Simulation summary

Compound	Space group	Case	Theory	Remark	Result
Sr2Ag2In	P4/mbm	-	HISS	-	density of states within about 0.2 eV of the Fermi level 0.426 states/eV per atom
(11-20) BaPd2Au surface	R-3m	t_film = 4.6 Å	SCAN+rVV10	-	density of states within about 0.2 eV of the Fermi level 0.506 states/eV per atom
(10-10) Sc4RuZnGa2 surface	R-3m	t_film = 5.3 Å	BEEF-vdW	-	density of states within about 0.2 eV of the Fermi level 0.757 states/eV per atom
FeCo5	-	(010) film, thickness ≈ 10 Å	r2SCAN meta-GGA	-	density of states within about 0.2 eV of the Fermi level 0.615 states/eV per atom; spin polarisation near the Fermi level -69.11 %; largest spin moment on one atom 2.937 μB
(100) RhCo2Pt surface	I-4m2	t_film = 3.7 Å	HSE06 hybrid DFT	-	density of states within about 0.2 eV of the Fermi level 0.308 states/eV per atom; spin polarisation near the Fermi level -15.52 %; largest spin moment on one atom 2.436 μB
(100) LaScTiIr2 surface	I-4m2	t_film = 8.5 Å	vdW-DF	-	density of states within about 0.2 eV of the Fermi level 0.956 states/eV per atom
(100) CaCuSn surface	P4/nmm	t_film = 4.4 Å	SOGGA	doubtful	density of states within about 0.2 eV of the Fermi level 0.589 states/eV per atom
(101) Co2Ni3 surface	I4/mmm	t_film = 9.7 Å	DFT (PBEsol)	-	density of states within about 0.2 eV of the Fermi level 1.125 states/eV per atom; spin polarisation near the Fermi level -73.40 %; largest spin moment on one atom 1.898 μB
Ta2Al3	-	(100) film, about 9 Å thick, with Ru for the outermost Al	HSE06 hybrid DFT	-	density of states within about 0.2 eV of the Fermi level 0.441 states/eV per atom
(001) ZrIr2 surface	I4_1/amd	t_film = 18.5 Å	DFT (PBEsol)	-	density of states within about 0.2 eV of the Fermi level 0.750 states/eV per atom
Hf2Zr3N5	I4/mmm	-	vdW-DF2	-	density of states within about 0.2 eV of the Fermi level 0.334 states/eV per atom
(001) NbVMo3 surface	Cmcm	t_film = 8.8 Å	r²SCAN+rVV10	-	density of states within about 0.2 eV of the Fermi level 0.709 states/eV per atom
LaPd7As2	I4/mmm	(100) surface, 4.1 Å film	DFT (PBEsol)	doubtful	density of states within about 0.2 eV of the Fermi level 0.638 states/eV per atom
Sc2RhZn	Fm-3m	(110) surface, 11.5 Å film	r²SCAN+rVV10	doubtful	density of states within about 0.2 eV of the Fermi level 0.660 states/eV per atom
FePt3Ni3	R3m	-	r2SCAN meta-GGA	-	density of states within about 0.2 eV of the Fermi level 0.784 states/eV per atom; spin polarisation near the Fermi level -52.78 %; largest spin moment on one atom 3.146 μB
(10-10) ScPtNiGa surface	P6_3mc	t_film = 3.6 Å	r²SCAN+rVV10	doubtful	density of states within about 0.2 eV of the Fermi level 0.674 states/eV per atom